First-principles data

Calculations on YBiSe (#129) with DFT-PBEsol (remark: doubtful: the k-mesh, or the interpolation on it, may be too coarse) yield a density of states within about 0.4 eV of the Fermi energy of 0.145 states/eV per atom. Calculations on the (11-20) surface plane of Ga₃NPSb (#156) (3.7 Å thick film) with DFT-HSE06 yield an electron affinity (EA) of 3.28 eV. Calculations on In replacing Zn (In(Zn)) in LaZnPO (#166) (1 out of 8) with DFT-HSE06 yield a computed largest eigenvalue gap in the neighborhood of the Fermi level of 1.554 eV and a computed energy separation between the highest filled and lowest empty states of 0.000 eV. In the lab, undoped LaZnPO (phase not stated) shows an optical gap of 1.7 eV (direct allowed; weak absorption tail below 3 eV, assigned with bulk data and calculations, optical absorption). With MACE-MPA-0 (machine-learned potential), we obtain for the (110) surface plane of V₄Ru₃Co (#123) (8.4 Å thick film) a surface energy per unit area of 1.97 J m-2.